First-principles data

When VCoSi in F-43m, #216 (+3% (001) biaxial strain, out-of-plane dimension fixed) is calculated with PBEsol, the calculated smallest direct gap is 0.882 eV. When ordered Sn0.5Ge0.5TiO4 in P3, #143 (external pressure of 3 GPa) is calculated with r2SCAN, the change in volume is -14.89 %. When ScCu2InO4 in C2/m, #12 (uniaxial strain ∥ [001]: -0.75%) is calculated with PBEsol, the volume is 13.1 Å³/atom. We ran AM05 on eta2-AlCu (under biaxial strain of -1.2% in the (100) plane) and found that its density of states within about 0.2 eV of the Fermi level is 0.210 states/eV per atom. When Pt6GeSi2 in P-62m (+1% biaxial strain in the (0001) plane) is calculated with PW91, the density of states within about 0.2 eV of the Fermi level is 0.212 states/eV per atom. When ferroelectric LiNbO3 in R3c, #161 (relaxed from the Cc phase) is calculated with r2SCAN, the energy relative to the R-3c structure is -32.46 meV/atom. We ran LAK on KPb2PF2 in P-6m2, #187 (external pressure of 2 GPa) and found that its calculated smallest direct gap is 1.492 eV. We ran PBE on TaW in Cmmm, #65 (uniaxial strain ∥ [001]: -2.25%) and found that its longest distance from Ta to its first shell of neighbours is 2.844 Å and its mean transverse strain is 0.879 %.